Calculated properties

Task: estimate the transition-state theory on r²SCAN+rVV10 result for the reaction [C6H13S]* + MoCl5 → Cl* + [C6H13S]MoCl4 at a full inhibitor layer of hexanethiol (bound by HexSH → C6H13S* + ½ H2; 5.6 per nm²) on bare (100) face of TiN (1.78 nm² cell, gas at 10 Pa) (remark: not checked against measurements; a higher saddle may lie on the way; from a constrained structure, not a true saddle; the adsorbed precursor is ionized, so this holds only at about one per cell; with estimated vibrations).
Answer: log₁₀ of the Arrhenius prefactor for the surface reaction starting from the adsorbed state, in s⁻¹, at 400 °C 10.8

Task: estimate the transition-state theory on rev-vdW-DF2//r²SCAN+rVV10 result for the reaction O-H* + NiCp2 → O-Ni(C5H5)* + CpH (NiCp2 = bis(cyclopentadienyl)nickel) on a-SiO₂ with an OH site density of 4.1 sites/nm² (1.45 nm² cell, gas at 10 Pa) (remark: this method missed its lab check on sticking probabilities; its electronic state is in doubt; one patch of a glass that a learned potential made; the adsorbed and transition states count from slightly different forms of the surface; the reference surface relaxed to a lower form; the slab has a lower form).
Answer: log10(net TOF / s⁻¹) at 150 °C, without competing reactions -2.8, log10(net TOF / s⁻¹) at 250 °C, without competing reactions -2.2, log10(net TOF / s⁻¹) at 350 °C, without competing reactions -1.8 and log10(net TOF / s⁻¹) at 450 °C, without competing reactions -1.5

Q: What does r²SCAN+rVV10 give for the reaction O-H* + HfCl4 → O-HfCl3* + HCl at a full inhibitor layer of FC6H4NH2 (bound by FC6H4NH2 + OH* → C6H5NF* + H2O; 3.3 per nm²), less one molecule per cell, on a-HfO₂ with an OH site density of 6.7 sites/nm² (1.19 nm² cell) (remark: one patch of a glass that a learned potential made)?
A: The q_B(reacting Hf, TS) from Bader charge analysis is 2.51 e and the q_B(reacting Cl, TS) from Bader charge analysis is -0.33 e.

Q: What does transition-state theory on rev-vdW-DF2//r²SCAN+rVV10 give for the reaction Si2Cl6 → Si(SiCl3)Cl2* + Cl* at a full inhibitor layer of butanethiol (bound by BuSH → C4H9S* + ½ H2; 6.1 per nm²) on bare W(110) (1.48 nm² cell, gas at 10 Pa) (remark: not checked against measurements; from a constrained structure, not a true saddle; the final products' energy is unknown; the inhibitors move aside, over an unknown barrier; with estimated vibrations)?
A: The log10(net TOF / s⁻¹) at 250 °C, without competing reactions is -29.1, the log10(net TOF / s⁻¹) at 400 °C, without competing reactions is -22.8 and the log10(net TOF / s⁻¹) at 550 °C, without competing reactions is -18.7.

Task: estimate the transition-state theory on r²SCAN+rVV10 result for the reaction Si(OH)(OtBu)3 → Si(OH)(OtBu)2* + OtBu* (Si(OH)(OtBu)3 = tris(tert-butoxy)(hydroxy)silane) at a full inhibitor layer of aniline (bound by aniline → C6H6N* + ½ H2; 1.9 per nm²) on bare Ru(0001) (1.57 nm² cell, gas at 10 Pa) (remark: not checked against measurements; from a constrained structure, not a true saddle; the final products' energy is unknown; the inhibitors move aside, over an unknown barrier; with estimated vibrations).
Answer: log10(net TOF / s⁻¹) at 150 °C, without competing reactions -35.4, log10(net TOF / s⁻¹) at 250 °C, without competing reactions -27.9 and log10(net TOF / s⁻¹) at 350 °C, without competing reactions -24.1